Computed values

SiO glass (atomic ratio Si:O = 33.3:66.7), substitutional nickel impurity at the silicon site (Ni_Si)
functional: hybrid DFT (HSE06)
remark: this method failed its lab check; a learned potential made the glass; HSE06 spreads holes too much in silica
site-to-site standard deviation of the ε(+1/0) transition level relative to the valence band maximum: 0.41 eV

LaSiO glass (atomic ratio La:Si:O = 18.2:18.2:63.6), substitutional nickel impurity at the silicon site (Ni_Si)
functional: hybrid DFT (HSE06)
remark: this method failed its lab check; a learned potential made the glass
site-to-site standard deviation of the ε(-1/-2) transition level relative to the valence band maximum: 0.39 eV
site-to-site standard deviation of the ε(-2/-3) transition level relative to the valence band maximum: 0.40 eV